At the ωB97M-V/C-PCM//B3LYP-D4 level, the aqueous cleavage of the Hf-O bond of Hf(OH)2F-OHf(OH)3 (a cluster model of HfO2) by H2O2 (keeping its O-O bond) (3 further explicit waters, etchant at 1 mol/L, a path on which the metal first binds the new group) (remark: this method missed its lab check; includes the metal's uptake of water; the metal may hold too few waters; forms with a further bridge, which can be much lower, were left out) shows a Gibbs energy of the reactant complex relative to the separated reactants (25 °C) of -91.3 kJ/mol, a Gibbs energy of the first intermediate relative to the separated reactants (with the bond whole and a new group other than water on the metal, 25 °C) of -125.2 kJ/mol, a Gibbs energy of the second intermediate relative to the separated reactants (with the bond whole and a new group other than water on the metal, 25 °C) of -163.9 kJ/mol, a Gibbs energy of the third transition state relative to the separated reactants (2 H transfers, 25 °C) of -100.4 kJ/mol, a Gibbs energy of the third intermediate relative to the separated reactants (with the bond whole and a new group other than water on the metal, 25 °C) of -97.2 kJ/mol and a Gibbs energy of the fourth intermediate relative to the separated reactants (with the bond whole and a new group other than water on the metal, 25 °C) of -96.8 kJ/mol.